Computed values

Q: What does r2SCAN+rVV10 on rescaled r2SCAN geometries give for oxygen trapped by the ruthenium vacancy in RuAl (ruthenium aluminide) (Pm-3m, No. 221) (O next to 2 Al and 3 Ru, including the vacancy's formation, O taken from H2O with release of H2, removed Ru referred to the pure element) (remark: not checked against measurements)?
A: The solution energy (without zero-point energy) is 2.33 eV and the solution energy (with zero-point energy from r2SCAN) is 2.12 eV.

Task: estimate the DD-PBE0 on r2SCAN geometries result for one excess Mo atom in hydrogenated a-Si with 10% H (charge 0, mean over cells' lowest sites) (remark: not checked against measurements; a learned potential made the glass; the glass settled further in some cells).
Answer: solution energy (against a free Mo atom) -5.48 eV

Q: What does DFT-r2SCAN give for an extra Mo atom in amorphous AlN (charge +4, Fermi level at mid-gap, mean over cells' lowest sites) (remark: not checked against measurements; a learned potential made the glass)?
A: The solution energy (against bulk Mo) is 5.69 eV and the solution energy (against a free Mo atom) is 0.07 eV.

Q: What does r2SCAN on r2SCAN+rVV10 geometries give for one HCl molecule in compacted SiO2 glass (at one cell's lowest site, centred 2.38 Å from the nearest atom of the undisturbed glass, closest contact H to O 1.89 Å) (remark: not checked against measurements; the glass is a bond-switching model; for the intact gas, which may also react with the glass)?
A: The solution energy (from the free gas, negative if bound) is 0.57 eV.

Task: estimate the PBEsol on rescaled r2SCAN geometries result for Cl trapped at a vacancy of Al in NiAl (Pm-3m) (Cl next to 8 Ni and 5 Al, including the vacancy's formation, Cl taken from HCl with release of H2, removed Al referred to the pure element) (remark: not checked against measurements).
Answer: solution energy (without zero-point energy) 4.49 eV and solution energy (with zero-point energy from r2SCAN) 4.46 eV

Q: What does DD-PBE0 on r2SCAN geometries give for one extra Mo atom in phosphosilicate glass whose P:Si atomic ratio is 1:8 (charge +2, Fermi level at mid-gap, mean over cells' lowest sites) (remark: not checked against measurements; the glass is a bond-switching model)?
A: The solution energy (against a free Mo atom) is -2.53 eV.

Task: estimate the HSE06 on r2SCAN geometries result for an extra Ni atom in amorphous Si3N4 (charge +1, Fermi level at mid-gap, mean over cells' lowest sites) (remark: not checked against measurements; a learned potential made the glass; the guest binds to a flaw of the glass in some cells).
Answer: solution energy (against a free Ni atom) -2.80 eV

Q: What does PBEsol on r2SCAN geometries give for Ag_Zr in ZrN (zirconium nitride) (Fm-3m, No. 225) (rich limits set by the pure elements or spontaneous vacancies, ignoring other compounds) (remark: not checked against measurements)?
A: The solution energy (Zr-rich, Ag from bulk Ag) is 4.86 eV and the solution energy (N-rich, Ag from bulk Ag) is 1.88 eV.

Task: estimate the optB86b-vdW on r2SCAN geometries result for Al on N's site in Nb2N (P-31m) (the lowest of the inequivalent sites, rich limits set by the pure elements or spontaneous vacancies, ignoring other compounds) (remark: not checked against measurements).
Answer: solution energy (Nb-rich, Al from bulk Al) 3.56 eV and solution energy (N-rich, Al from bulk Al) 6.71 eV

Task: estimate the PBEsol on rescaled r2SCAN geometries result for N trapped at a vacancy of C in TaC (Fm-3m) (N next to 6 Ta, including the vacancy's formation, N taken from N2 gas, removed C referred to the pure element) (remark: not checked against measurements).
Answer: solution energy (without zero-point energy) -0.92 eV and solution energy (with zero-point energy from r2SCAN) -0.92 eV

Task: estimate the r2SCAN+rVV10 result for one H2 molecule in amorphous HfSiO4 (at one cell's lowest site, centred 2.69 Å from the nearest atom of the undisturbed glass, closest contact H to O 2.36 Å) (remark: not checked against measurements; a learned potential made the glass).
Answer: solution energy (from the free gas, negative if bound) -0.09 eV and zero-point correction to the solution energy 0.08 eV

Task: estimate the HSE06 on r2SCAN geometries result for an extra K atom in borophosphosilicate glass with three B and two P to 14 Si (charge +1, Fermi level at mid-gap, mean over cells' lowest sites) (remark: not checked against measurements; the glass is a bond-switching model).
Answer: solution energy (against a free K atom) -3.59 eV

Task: estimate the DFT-r2SCAN result for H trapped at a vacancy of Ni in Ni3Si (Pm-3m) (H next to 5 Ni, including the vacancy's formation, H taken from H2 gas, removed Ni referred to the pure element) (remark: not checked against measurements).
Answer: solution energy (without zero-point energy) 1.00 eV and solution energy (with zero-point energy) 1.04 eV

Q: What does DFT-r2SCAN give for Zn_N in HfN (hafnium nitride) (Fm-3m, No. 225) (rich limits set by the pure elements or spontaneous vacancies, ignoring other compounds) (remark: not checked against measurements)?
A: The solution energy (Hf-rich, Zn from bulk Zn) is 3.52 eV and the solution energy (N-rich, Zn from bulk Zn) is 4.41 eV.

Task: estimate the DFT-r2SCAN result for Na interstitial in a-ZrSiO4 (charge +1, Fermi level at mid-gap, mean over cells' lowest sites) (remark: not checked against measurements; a learned potential made the glass).
Answer: solution energy (against bulk Na) -2.83 eV and solution energy (against a free Na atom) -3.90 eV

Q: What does RPBE on rescaled r2SCAN geometries give for C trapped at a vacancy in Pt (Fm-3m) (C next to 5 Pt, including the vacancy's formation, C taken from diamond) (remark: not checked against measurements; run without spin, though r2SCAN would give the crystal moments)?
A: The solution energy (without zero-point energy) is 1.83 eV.

Task: estimate the optB86b-vdW on r2SCAN geometries result for Cu_Mo in Mo2N (dimolybdenum nitride) (I41/amd, No. 141) (rich limits set by the pure elements or spontaneous vacancies, ignoring other compounds) (remark: not checked against measurements; the host's order may not be its lowest; the perfect host can distort, which makes this less sure; may not be converged with the cell's size).
Answer: solution energy (Mo-rich, Cu from bulk Cu) 0.34 eV and solution energy (N-rich, Cu from bulk Cu) 0.09 eV

Task: estimate the r2SCAN+rVV10 on r2SCAN geometries result for an extra Cu atom in borophosphosilicate glass with 3 B and 2 P per 14 Si (charge +2, Fermi level at mid-gap, mean over cells' lowest sites) (remark: not checked against measurements; the glass is a bond-switching model).
Answer: solution energy (against bulk Cu) 3.78 eV and solution energy (against a free Cu atom) -0.35 eV

Task: estimate the r2SCAN+rVV10 on r2SCAN geometries result for an extra In atom in amorphous Si4O5N2 (charge +2, Fermi level at mid-gap, mean over cells' lowest sites) (remark: not checked against measurements; a learned potential made the glass).
Answer: solution energy (against bulk In) 2.67 eV and solution energy (against a free In atom) 0.02 eV

Q: What does r2SCAN+rVV10 give for one CO2 molecule in amorphous carbon-doped silicon oxide (SiCOH) with a methyl/Si molar ratio of one third (represented by Si30C10O55H30) (at one cell's lowest site, centred 2.47 Å from the nearest atom of the undisturbed glass, closest contact C to H 2.62 Å) (remark: not checked against measurements; the glass is a bond-switching model)?
A: The solution energy (from the free gas, negative if bound) is -0.41 eV and the zero-point correction to the solution energy is 0.02 eV.

Q: What does DFT-r2SCAN give for fluorine trapped by the ruthenium vacancy in RuSi (ruthenium monosilicide) (Pm-3m, No. 221) (F next to 3 Si and 1 Ru, including the vacancy's formation, F taken from HF with release of H2, removed Ru referred to the pure element) (remark: not checked against measurements)?
A: The solution energy (without zero-point energy) is 4.43 eV and the solution energy (with zero-point energy) is 4.36 eV.

Q: What does RPBE on r2SCAN geometries give for Ga_Cu in CuAl2 (copper dialuminide) (I4/mcm, No. 140) (rich limits set by the pure elements or spontaneous vacancies, ignoring other compounds) (remark: not checked against measurements)?
A: The solution energy (Cu-rich, Ga from bulk Ga) is 0.68 eV and the solution energy (Al-rich, Ga from bulk Ga) is 0.23 eV.

Task: estimate the PBE0-D3(BJ) on r2SCAN+rVV10 geometries result for one Ne atom in porous organosilicate glass (SiCOH) with two methyl groups to three Si (modelled as Si27C18O45H54) (at one cell's lowest site, centred 2.82 Å from the nearest atom of the undisturbed glass, closest contact Ne to H 2.83 Å) (remark: not checked against measurements; the glass is a bond-switching model).
Answer: solution energy (from the free gas, negative if bound) -0.06 eV

Q: What does DFT-r2SCAN give for Cu_Ta in TaB2 (tantalum diboride) (P6/mmm, No. 191) (remark: not checked against measurements; the ideal crystal is unstable in this method)?
A: The solution energy (against bulk Cu and bulk Ta) is 2.06 eV.